Ca₂PtRh₃ (space group R3̄m, no. 166); r2SCAN+SOC; density of states N(E) averaged over approximately E_F ± 0.2 eV 0.765 states/eV per atom
CaNi₃B (space group P4mm, no. 99), at the lattice parameters of CaPt₃B; r2SCAN (remark: doubtful: a control may not isolate what it is meant to, or may not be quite as described); density of states N(E) averaged over approximately E_F ± 0.2 eV 0.591 states/eV per atom
lithium orthoniobate (space group I4/mmm, no. 139), at a pressure of 1.5 GPa; r2SCAN+SOC; calculated E_g^dir 1.659 eV
SrCu₂Al₉ (space group P6/mmm, no. 191); r2SCAN; density of states N(E) averaged over approximately E_F ± 0.4 eV 0.382 states/eV per atom